Computed values

[DFT-r2SCAN] Co2SeCl2 [I-4m2, No. 119]: largest atomic moment = 2.35 μB, magnetisation = 0.00 T, lead of parallel spins over the best other order = -111 meV per magnetic atom
[DFT-r2SCAN] K2HgTe4 [I-42d, No. 122]: volume = 40 Å³ per atom
[DFT-PBE] BeZrN2 [P2_1/c, No. 14]: formation energy = -1.2 eV per atom
[DFT-PBE] Zr3PdPt2Sn3 [P3m1, No. 156]: calculated band gap = 0.8 eV